Within HSE06 (relaxed in HSE06), interstitial O in amorphous InGaZnO4 (at a site where it rests at charge 0 as a peroxide ion, with O bonded to Ga at 1.95 Å, Ga at 2.16 Å, and O bonded to Zn at 1.99 Å, Ga at 2.03 Å, Fermi level at the conduction band minimum, against ½O2) (remark: a learned potential made the glass; not checked against measurements, and a related check on crystals missed; one site in one model; includes a lasting rearrangement of the glass) is found to have a ΔEf (charge -1) of 0.61 eV and a ΔEf (charge -2) of -0.67 eV.